Simulation summary

- RbNbWO6 in Imma: DFT-r2SCAN electron mass (along a) 0.67 m_e, electron mass (along c) 1.3 m_e, electron mass (along b) 1.6 m_e
- In3Na3O8Pb in R-3m: DFT-r2SCAN electron mass (in the ab plane) 0.31 m_e, electron mass (along c) 0.43 m_e